When PdIrTeO₆ (P-31c) is calculated with HSE06, the calculated E_gap is 0.58 eV.
When La₄BiSb₂P (P2/m) is calculated with r2SCAN+rVV10, the ρλ figure of merit along the worst transport axis is 306 ×10⁻¹⁶ Ω m².
When ScMnIn₅ (P4/mmm) is calculated with r²SCAN, the average QTAIM atomic volume of Sc is 13.3 Å^3, the average QTAIM atomic volume of Mn is 15.0 Å^3 and the average QTAIM atomic volume of In is 26.0 Å^3.
When TaMo₂Te₆ (C2/m) is calculated with HSE06, the calculated E_gap is 0.00 eV.